RhS₂ in P4₂/mnm was studied in GGA-PBEsol (remark: without LO-TO splitting), where its highest phonon wavenumber at q = 0 (without LO–TO splitting) equals 440 cm^-1.
Within GGA-PBEsol, half-Heusler ScAuSn (remark: without LO-TO splitting) is found to have a highest phonon wavenumber at q = 0 (without LO–TO splitting) of 208 cm^-1.
Within GGA-PBEsol, NaRhO₂ in R3̄m (remark: without LO-TO splitting) is found to have a highest phonon wavenumber at q = 0 (without LO–TO splitting) of 570 cm^-1.
matlockite-type CaFCl (+1.5% biaxial strain in the (001) plane) was studied in GGA-PBEsol (remark: without LO-TO splitting), where its highest phonon wavenumber at q = 0 (without LO–TO splitting) equals 332 cm^-1.
Within GGA-PBEsol, Ta2WN3 in P-6m2 (remark: without LO-TO splitting) is found to have a highest phonon wavenumber at q = 0 (without LO–TO splitting) of 587 cm^-1.
Within GGA-PBEsol, ordered Ga₀.₂₅Al₀.₇₅Sb in P3m1 (remark: without LO-TO splitting) is found to have a highest phonon wavenumber at q = 0 (without LO–TO splitting) of 324 cm^-1.
B2 ZrRu in Pm3̄m (-3% biaxial strain in the (001) plane) was studied in GGA-PBEsol (remark: without LO-TO splitting), where its highest phonon wavenumber at q = 0 (without LO–TO splitting) equals 204 cm^-1.
Within PET-OMAD-S (machine-learned potential), RbYS₂ in R3̄m (remark: without LO-TO splitting) is found to have a highest phonon wavenumber at q = 0 (without LO–TO splitting) of 265 cm^-1.